Calculated properties

Formula	Symmetry	Case	Functional	Remark	Result
pre-reaction complex of the gas-phase oxygen-atom transfer Ru(CO)3 + N2O → RuO(CO)3 + N2	-	multiplicity = 1	PW6B95-D3(BJ)//ωB97X-D3(BJ)	not checked against measurements	ΔH_298 with respect to the isolated reactants -82.3 kJ mol⁻¹
gaseous Mo(CO)2	-	name: dicarbonylmolybdenum	PBE0-D3(BJ)//ωB97X-D3(BJ)	a ground state's spin is unsure	electron affinity (adiabatic) 1.27 eV
gaseous Co(EtCp)F	-	name: (ethylcyclopentadienyl)fluorocobalt	binary-encounter-Bethe (BEB) theory on Hartree-Fock orbitals with an ωB97M-V threshold	not checked against measurements; its ionization threshold is unsure	electron-impact TICS at 10 eV 0.310 Å²; electron-impact TICS at 12 eV 0.955 Å²; electron-impact TICS at 15 eV 2.12 Å²; electron-impact TICS at 20 eV 5.60 Å²; electron-impact TICS at 30 eV 11.3 Å²; electron-impact TICS at 50 eV 16.6 Å²
a-InGaZnO4 cooled at a rate of 3 × 10¹² K/s	-	O atom (neighbours Ga at 1.88 Å (which has 4 O), Ga at 1.92 Å (3 O), Ga at 1.96 Å (5 O); 5.45 Å from the defect) at an O vacancy holding one H (charge 0; as H on metal; the missing O was bonded to 1 In and 2 Ga; nearest metals Ga at 1.8 Å, Ga at 2.2 Å, In at 2.4 Å, In at 3.2 Å and In at 3.7 Å)	r²SCAN	not checked against measurements; a learned potential made the glass; it may ionize in a larger cell; this form is never the stable one in HSE06	one-third of the trace of the ¹⁷O hyperfine tensor -92.0 MHz; ¹⁷O hyperfine tensor eigenvalue closest to zero -81.0 MHz; intermediate-magnitude principal value of the ¹⁷O hyperfine tensor -82.0 MHz; largest-magnitude ¹⁷O A-tensor principal component -114 MHz
SiHCl2/CoSi(100) (Co/Si termination, acac precoverage 2.6 × 10¹⁴ cm⁻²)	-	1.56 nm² cell, acac: acetylacetonate	rev-vdW-DF2	this method missed its lab check on clean surfaces	energy of formation from HCl(g), SiH4(g) and H2(g) -2.61 eV
quartz-type GeO2	-	Y-on-Ge substitution (YGe), charge +1, spin 1, about C1 symmetry, nucleus: O with 1 Ge at 1.81 Å and 1 Y at 2.44 Å, 2.91 Å from the atom with the most spin	PBEsol on HSE06 geometries	a lower, rearranged state exists; the ground state is unsure	¹⁷O A_iso -10.6 MHz; anisotropic ¹⁷O hyperfine coupling constant b (A∥ = a + 2b) -47.6 MHz; quadrupolar coupling constant χ of oxygen-17 -8.27 MHz; Voronoi spin population of the atom 0.651 electrons
fluorinated (-111) facet of m-HfO2 (θ_F = 18.3 nm⁻²)	-	N atom (bonded to 3 C, and to Hf of the surface) of intact adsorbed NMe3, 0.76 nm⁻² coverage	r2SCAN+rVV10	the surface is metastable, as it has a lower form; a bond of the surface opens	d_N-C 1.49 angstrom; N–Hf(surf) bond length 2.44 angstrom; height above the topmost non-hydrogen atom of the adsorbate-free surface 0.6 angstrom
α-quartz O2Si	P3221	pair made of a Sn-on-Si substitution and an interstitial Li atom (Sn_Si–Li_i), charge 0, spin 1/2, about C1 symmetry, nucleus: Si with 4 O at 1.59 to 1.62 Å, 3.22 Å from the atom with the most spin	DD-PBE0 on HSE06 geometries	-	Voronoi spin population of the atom 0.003 electrons
gaseous InEt2Cl	-	name: chlorodiethylindium	G0W0@ωB97X-D3(BJ)//ωB97X-D3(BJ)	not checked against measurements	BE of occupied level 2 (levels counted from the highest, degeneracies grouped) 10.4 eV; BE of occupied level 3 (levels counted from the highest, degeneracies grouped) 10.8 eV; BE of occupied level 4 (levels counted from the highest, degeneracies grouped) 12.6 eV; BE of occupied level 5 (levels counted from the highest, degeneracies grouped) 12.9 eV; BE of occupied level 6 (levels counted from the highest, degeneracies grouped) 13.2 eV; BE of occupied level 7 (levels counted from the highest, degeneracies grouped) 14.8 eV
monoclinic O2Zr	P21/c	pair made of a Ca-on-Zr substitution and an interstitial H atom (Ca_Zr–H_i), charge 0, spin 1/2, about C1 symmetry, nucleus: Zr with 7 O at 2.09 to 2.17 Å, 2.09 Å from the atom with the most spin	PBEsol on HSE06 geometries	this charge is never the stable one; the isotropic part is numerically unsure by about 3 MHz; the isotropic part lacks core polarization	isotropic hyperfine parameter a for zirconium-91 11.1 MHz
oxidative attack of aqueous HO2⁻ on the Si–Ge bond of the Si(GeH3)(OH)2–GeH3 cluster model of SiGe	-	2 additional explicit water molecules, 1 M etchant, stepwise oxidation	ωB97M-V/SMD//B3LYP-D4	this method missed its lab check	electronic energy of the pre-reaction complex with respect to the separated reactants -79.5 kJ mol⁻¹; ΔEel(separated reactants → intermediate adduct) -80.4 kJ mol⁻¹; ΔE_TS2 vs. isolated reactants, Ge-O formation + Si-Ge scission + O-O scission + H transfer -53.5 kJ mol⁻¹; electronic energy of the product complex relative to the isolated reactants -542.2 kJ mol⁻¹
a-Al2O3/β-Ga2O3(-201)	-	Al atom (bonded to 4 O at 1.78 to 1.86 Å; 1.7 Å from the defect's centre; 3.0 Å into the amorphous Al2O3 from the interface) at an O vacancy (charge +2; 1.9 Å into the amorphous Al2O3 from the interface) in a stack	PBEsol ΔSCF on HSE06 geometries	atoms' shifts narrowly missed their lab check; one small model of the interface; the glass has partly ordered; the frozen core made Al's shifts 12% off in test molecules	ΔBE(Al 2p) vs. the interior mean of defect-free amorphous Al2O3 1.06 eV; ΔE_init(Al 2p) relative to the mean binding energy inside defect-free a-Al2O3 1.06 eV; screening contribution to the Al 2p binding-energy shift with respect to the average inside the a-Al2O3 without the defect 0.00 eV
single oxygen atom on the (110) face of rhodium	-	-	transition-state theory on PBEsol	the same calculation in r2SCAN+rVV10 missed its lab check on barriers	single-path hopping rate in the second most favorable direction at 25 °C 11 s⁻¹; single-path hopping rate in the second most favorable direction at 100 °C 2700 s⁻¹; single-path hopping rate in the second most favorable direction at 250 °C 1.4e+06 s⁻¹; single-path hopping rate in the second most favorable direction at 400 °C 4.5e+07 s⁻¹
interstitial O near the interface of amorphous HfO2 on amorphous Al2O3	-	1.5 Å into the amorphous Al2O3 from interface 1, bonded to 2 O at charge +2, bonded to 2 Al + 1 Hf at charge -2	HSE06	one site in one model; this method missed its lab check	isotropic O-17 hyperfine coupling constant of the atom with the largest spin density, charge state +1 -57.0 MHz
bare (110)-oriented RuAl surface	-	ordered monolayer of the alcohol C18H38O (R-OH → RO* + ½ H2, R = octadecyl), 5.32 molecules per square nanometre, with 2 in the computational cell	optB88-vdW on rev-vdW-DF2 geometries	not checked against measurements; r2SCAN+rVV10's magnetism here may be an artefact; noisy by about 0.05 eV	φ (uncoated substrate) 4.91 eV
amorphous multicomponent oxide with In, Ga and Zn cations in a mole ratio of 3:2:1	-	O atom (bonded to 3 In and 1 Ga at 1.91 to 2.23 Å), defect-free, melt-quenched sample 4	LAK on r2SCAN geometries	such values missed their lab check; a learned potential made the glass; the sign means little, as η is near 1	¹⁷O NMR quadrupolar coupling parameter C_Q 1.82 MHz